InGaZnO4 (amorphous), Zn atom (neighbours O at 1.90, 1.93, 1.98 and 2.03 Å; nearest metal Ga at 2.99 Å; 2.45 Å from the defect) at interstitial H (charge +1; as a hydroxyl; nearest metals Ga at 2.3 Å, Zn at 2.5 Å, Zn at 2.5 Å, In at 2.6 Å and Zn at 2.7 Å) / HSE06 ΔSCF on r2SCAN geometries (remark: not checked against measurements; a learned potential made the glass; without the cell's charged background, about 0.2 eV higher per unit of positive charge) / core-level Zn 2p binding-energy shift (relative to its element's mean in the defect-free film) 0.05 eV